First-principles data

Task: estimate the DFT (PBEsol) result for a Pt substitutional on Cu in cubic CuH₃Sr in Pm3̄m (1/8 substitution).
Answer: a 3.734 angstrom, mean distance between the dopant and its 6 nearest neighbours 1.890 angstrom and atomic volume change ΔΩ/Ω0 2.251 %

Task: estimate the DFT (PBE) result for the (110) face of cubic cesium iodide in Fm3̄m (8.3 Å thick film).
Answer: electron affinity (EA) 1.76 eV
In the lab, CsI (Pm-3m) shows an electron affinity of 0.1 eV.

Q: What does DFT (PBEsol) give for a neutral Te vacancy defect in rhombohedral PbSSnTe in R3m (28-site supercell)?
A: The mean outward relaxation of the nearest neighbours around the defect is -0.150 angstrom and the largest atomic shift in the host crystal is 0.472 angstrom.

Q: What does DFT (PBE) give for a neutral Ge vacancy defect (site 1 of 6) in monoclinic ordered Sn₀.₂₅Si₀.₂₅Ge₀.₅ in Pm (24-site supercell)?
A: The density of states within about 0.4 eV of the Fermi energy is 0.202 states/eV per atom.

Task: estimate the PBEsol+D3 result for triclinic Al₂As₃Ga₄P₃ in P1.
Answer: mh* (harmonic average over directions) 0.248 mₑ and energy relative to the composition-weighted average of Ga₂AlP₃ and Ga₂AlAs₃ in their Cc forms 6.779 meV/atom

Task: estimate the LAK result for orthorhombic MoO₈Sn₂V in Imm2.
Answer: magnetization M 0.25 μB/atom

Q: What does r²SCAN+rVV10 give for a free-standing 2D crystal of orthorhombic boron phosphide in Fmm2 (2L)?
A: The electron affinity (EA) is 4.37 eV.

Q: What does DFT (PBE) give for a neutral Sn vacancy defect in tetragonal tin disulfide in I4̄2d (30-site supercell)?
A: The mean outward relaxation of the nearest neighbours around the defect is -0.769 angstrom and the largest atomic shift in the host crystal is 1.148 angstrom.

Q: What does SevenNet-0 (machine-learned potential) give for monoclinic ordered Cd₀.₂Mg₀.₆Zn₀.₂O in Cm?
A: The volume is 13.1 A^3/atom.

Q: What does PBE+SOC give for the (001) face of cubic ruthenium in Fm3̄m (7.5 Å thick film)?
A: The density of states within about 0.2 eV of the Fermi energy is 1.372 states/eV per atom.

Q: What does vdW-DF-C09 give for monoclinic CaO₆SrWZn in Pc?
A: The E_f is -2.89 eV atom⁻¹.

Task: estimate the DFT (r2SCAN) result for a neutral In vacancy defect in tetragonal Ca₄In₂N in I4₁/amd (28-atom supercell, elemental reference states) (remark: doubtful: it includes the strain energy of another functional's geometry).
Answer: defect formation energy 2.26 eV

Task: estimate the DFT (PBE) result for the (111) face of α-germanium (10.0 Å film with H-terminated surfaces).
Answer: electron affinity (EA) 4.19 eV

Task: estimate the PBE+D3(BJ) result for a neutral native Hf interstitial in 1T-hafnium disulfide ((0001) biaxial strain ε = -3%, 27-atom cell, Hf-rich limit).
Answer: defect formation energy -1.54 eV

Q: What does DFT (PBE) give for neutral antisite Y on the In sublattice in rhombohedral Ga₂InO₆Y in R3 (40-site supercell)?
A: The computed largest Eg near the Fermi energy is 2.466 eV and the computed electronic gap between occupied and empty levels is 2.466 eV.

Q: What does HSE06@PBE give for the (110) face of zinc-blende aluminum antimonide (11.0 Å thick film)?
A: The computed Eg is 1.12 eV.
Experimentally, bulk AlSb (F-43m) has a band gap of 1.58 eV (indirect).